Simulation summary

formula  space group  system  theory  remark  result
NbTa5C3N3  Imm2, no. 44  point defect V(N)^0 (next to 5 Ta), 36 atoms per supercell, pure elements as reference  DFT (PBE)  doubtful: it includes the strain energy of another functional's geometry  E_form 2.7 eV
ordered Cd0.5Zn0.5Se0.5Te0.5  R3m, no. 160  -  Stillinger-Weber (force field)  -  mean atomic volume 28 A^3/atom